HgTe0.629S0.371 (space group F-43m), disordered solid solution / r2SCAN+rVV10 / heat of formation -0.2 eV/atom